DFT results

Q: What does r2SCAN give for Nb2WCo4Ag (Pmmm)?
A: The density of states within about 0.4 eV of the Fermi level is 0.872 states/eV per atom.

In the lab, AlAs (F-43m) shows a density of 3.73 g/cm³ (300 K).
Q: What does r2SCAN give for B1 AlAs?
A: The lattice constant a is 5.258 Å, the density is 4.655 g/cm³, the mean distance to the nearest neighbour is 2.629 Å and the mean distance from As to its 6 nearest neighbours is 2.629 Å.

Q: What does PBEsol give for the Co_{W} defect in wolframite-type MgWO4 (P2/c) (25% Co doping)?
A: The net spin moment of the cell is 3 μB and the largest spin moment on one atom is 1.379 μB.

Task: estimate the optPBE-vdW result for the Co_{Ni} defect in RhNiSi2 (P4mm) (25% Co doping).
Answer: density of states within about 0.4 eV of the Fermi level 0.543 states/eV per atom